* ordered Sn₀.₅Ge₀.₅Se, 2D sheet, +1% equibiaxial in-plane strain: PBEsol electron effective mass 0.19 m_e
* TiO2 in P3221, -0.8% uniaxial strain along [1-100]: GLLB-SC electron effective mass 1.42 m_e [experiment: unstrained TiO2 (anatase, I41/amd): electron mass 1 m_e (approximate)]